Computed values

Compound  Space group  Theory  Total magnetic moment per atom [Bohr magnetons per atom]
Sc<sub>4</sub>AsTe<sub>4</sub>  I4/m  r2SCAN  0.00
Ca4ZnO5  I4  HSE06  0.00